LaCeSi4 (P6/mmm, hexagonal)
functional: GGA-PBE
calculated band gap: 0.0 eV